First-principles data

hybrid DFT (HSE06) run on α-alumina (R-3c), zinc replacing aluminum paired with magnesium replacing aluminum, charge +1, spin 3/2, about C1 symmetry, nucleus: Mg with 6 O at 1.93 to 2.33 Å, part of the defect, 2.33 Å from the atom with the most spin (remark: the isotropic part lacks core polarization) finished: isotropic hyperfine constant a(²⁵Mg) = 1.08 MHz, b(²⁵Mg) = (A∥ − a)/2 = -0.24 MHz
hybrid DFT (HSE06) run on bixbyite indium oxide, magnesium replacing indium paired with germanium replacing indium, charge +1, spin 1/2, on the In site with 6 O at a mean 2.18 Å and the In site with 6 O at a mean 2.19 Å, about C1 symmetry, nucleus: Mg with 6 O at 2.09 to 2.28 Å, part of the defect, 2.12 Å from the atom with the most spin (remark: a lower, rearranged state exists; the isotropic part lacks core polarization) finished: isotropic hyperfine constant a(²⁵Mg) = 3.77 MHz, b(²⁵Mg) = (A∥ − a)/2 = -0.24 MHz
r²SCAN on HSE06 geometries run on aluminum nitride, magnesium replacing aluminum paired with calcium replacing aluminum, charge 0, spin 1, about Cs symmetry, nucleus: Mg with 4 N at 2.00 to 2.06 Å, part of the defect, 3.3 Å from the atom with the most spin (remark: the ground state is unsure; the isotropic part lacks core polarization) finished: isotropic hyperfine constant a(²⁵Mg) = 2.08 MHz, b(²⁵Mg) = (A∥ − a)/2 = -0.16 MHz
r²SCAN on HSE06 geometries run on monoclinic HfO2 (P21/c), Mg on Hf's site next to W on Hf's site, charge -2, spin 1, about C1 symmetry, nucleus: Mg with 6 O at 2.03 to 2.25 Å, part of the defect, 3.16 Å from the atom with the most spin (remark: the isotropic part lacks core polarization) finished: isotropic hyperfine constant a(²⁵Mg) = -0.92 MHz, b(²⁵Mg) = (A∥ − a)/2 = -0.14 MHz
DD-PBE0 on HSE06 geometries run on β-silicon nitride (P63/m), phosphorus replacing silicon paired with magnesium replacing silicon, charge +1, spin 1, about C1 symmetry, nucleus: Mg with 4 N at 1.91 to 1.98 Å, part of the defect, 1.98 Å from the atom with the most spin (remark: the isotropic part lacks core polarization) finished: isotropic hyperfine constant a(²⁵Mg) = 3.26 MHz, b(²⁵Mg) = (A∥ − a)/2 = 0.11 MHz
PBEsol on HSE06 geometries run on diamond (carbon), substitutional magnesium dopant paired with a substitutional boron dopant, charge +1, spin 1, about C3v symmetry, nucleus: Mg with 1 B at 1.87 Å and 11 C at 1.92 to 2.57 Å, part of the defect, 1.92 Å from the atom with the most spin (remark: the isotropic part lacks core polarization) finished: isotropic hyperfine constant a(²⁵Mg) = 8.19 MHz, b(²⁵Mg) = (A∥ − a)/2 = 2.23 MHz
r²SCAN on HSE06 geometries run on 4H-silicon carbide, fluorine in an interstitial position paired with magnesium replacing silicon, 4H polytype, charge +1, spin 1, on the quasi-cubic site of Si, about Cs symmetry, nucleus: Mg with 1 F at 1.78 Å, 4 C at 2.03 to 2.23 Å and 3 Si at 2.55 to 2.58 Å, part of the defect, 2.12 Å from the atom with the most spin (remark: the isotropic part lacks core polarization) finished: isotropic hyperfine constant a(²⁵Mg) = 2.99 MHz, b(²⁵Mg) = (A∥ − a)/2 = 1.66 MHz
DD-PBE0 on HSE06 geometries run on magnesium oxide, hydrogen in an interstitial position paired with nitrogen replacing oxygen, charge -1, spin 1/2, about Cs symmetry, nucleus: Mg with 1 H at 1.85 Å, 1 N at 2.03 Å and 5 O at 2.09 to 2.26 Å, 1.85 Å from the atom with the most spin (remark: this charge is never the stable one; the isotropic part lacks core polarization) finished: isotropic hyperfine constant a(²⁵Mg) = 0.30 MHz, b(²⁵Mg) = (A∥ − a)/2 = -0.84 MHz
hybrid DFT (HSE06) run on HfZrO4 (Pc), Mg on Hf's site next to W on Hf's site, polar orthorhombic phase, Hf and Zr in alternate (001) planes, charge -1, spin 1/2, about C1 symmetry, nucleus: Mg with 6 O at 2.07 to 2.26 Å, part of the defect, 3.64 Å from the atom with the most spin (remark: the isotropic part lacks core polarization) finished: isotropic hyperfine constant a(²⁵Mg) = 0.01 MHz, b(²⁵Mg) = (A∥ − a)/2 = -0.10 MHz
PBEsol on HSE06 geometries run on α-quartz silica, tin replacing silicon paired with magnesium replacing silicon, charge -1, spin 1/2, about C1 symmetry, nucleus: Mg with 4 O at 1.82 to 2.01 Å, part of the defect, 2.01 Å from the atom with the most spin (remark: HSE06, which gave the structure, may spread the hole too far; the isotropic part lacks core polarization) finished: isotropic hyperfine constant a(²⁵Mg) = 3.33 MHz, b(²⁵Mg) = (A∥ − a)/2 = -0.19 MHz
PBEsol on HSE06 geometries run on beta-gallium oxide (C2/m), magnesium replacing gallium paired with magnesium replacing gallium, charge +1, spin 3/2, on the Ga site with 6 O at a mean 2.00 Å and the Ga site with 6 O at a mean 2.00 Å, about C1 symmetry, nucleus: Mg with 6 O at 2.01 to 2.15 Å, part of the defect, 3.58 Å from the atom with the most spin (remark: the isotropic part lacks core polarization) finished: isotropic hyperfine constant a(²⁵Mg) = 0.63 MHz, b(²⁵Mg) = (A∥ − a)/2 = -0.04 MHz